DFT results

CuNiZn2Ge (P2/c) (2 + 2 superlattice) was studied in PBEsol, where its bulk modulus equals 125 GPa.
Within MACE-MPA-0 (machine-learned potential), GaBiAl2O6 (R3) (1 + 1 superlattice) is found to have a volume of 11 Å³ per atom.
Within BEEF-vdW, monoclinic YLuTa₂S₈ (P2/m, no. 10) (1 + 1 superlattice) is found to have a hole mass (harmonic mean over directions) of 0.352 m_e.
tetragonal TiRh₄ZnCdAl (P4/mmm, no. 123) (1 + 1 superlattice) was studied in PET-MAD-S 1.6 (machine-learned potential), where its elastic constant C44 equals 88.25 GPa, its highest zone-centre vibration of the computed cell equals 300.7 cm⁻¹, its Poisson's ratio (Hill average) equals 0.304, its longitudinal speed of sound in a polycrystal equals 5.416 km/s, its transverse speed of sound in a polycrystal equals 2.873 km/s and its elastic Debye temperature equals 392.7 K.